We ran DFT-r2SCAN on Co<sub>9</sub>Ga<sub>8</sub>Ge<sub>2</sub> (space group #166) and found that its ΔE<sub>f</sub> is -0.14 eV atom⁻¹.